First-principles data

Task: estimate the r2SCAN+rVV10 result for polar orthorhombic (Pca21) HfO2 with Ce on 12.5% of the cation sites (clamped to the polar phase's (111) plane at -2% biaxial strain, in its own lowest orientation, one quasi-random Hf28Ce4O64 cell).
Answer: effective coordination number of cerium 6.8, mean bond length at Ce sites 2.256 Å, effective coordination number of hafnium 6.8, mean bond length at Hf sites 2.122 Å, effective coordination number of oxygen 3.4 and mean bond length at O sites 2.133 Å

Task: estimate the r2SCAN+rVV10 result for polar orthorhombic (Pca21) Hf0.5Zr0.5O2 with Ce on 12.5% of the cation sites (clamped to the polar phase's (111) plane at -2% biaxial strain, in its own lowest orientation, one quasi-random Hf14Zr14Ce4O64 cell).
Answer: effective coordination number of cerium 6.8, mean bond length at Ce sites 2.260 Å, effective coordination number of hafnium 6.7, mean bond length at Hf sites 2.123 Å, effective coordination number of zirconium 6.7 and mean bond length at Zr sites 2.136 Å